Calculated properties

## Pt3Ni2Au in P4/mmm, #123, at 5 GPa
AM05 results
calculated band gap: 0.00 eV

## chalcopyrite CdSnAs2, +3% uniaxial strain along [110]
DFT (LDA) results
remark: without LO-TO splitting
highest zone-center phonon frequency: 224 cm-1

## Sn2Ge3C in P3m1, #156
hybrid DFT (HSE06) results
formation energy: 0.46 eV/atom

## PbHg4Se4Te in I-4m2, #119, on the lattice of CdHg4Se4Te
DFT (r2SCAN) results
lowest optical phonon at the zone centre (negative if imaginary): -30.40 cm⁻¹

## Hg2Ge2P3As in C2, #5
DFT (LDA) results
formation energy: 0.00 eV/atom

## BeZnSe2 in P-4m2, #115
DFT (r2SCAN) results
energy of mixing from ZnSe and BeSe in the F-43m structure: 26.28 meV/atom

## LaFeNiSi2 in I-4m2, #119
MACE-MPA-0 (machine-learned potential) results
elastic constant C44: 75.28 GPa
Poisson's ratio (Hill average): 0.230
longitudinal speed of sound in a polycrystal: 5.627 km/s
transverse speed of sound in a polycrystal: 3.331 km/s
elastic Debye temperature: 433.1 K

## GaSb, at 3 GPa
DFT (PBEsol) results
volume: 27.1 Å³/atom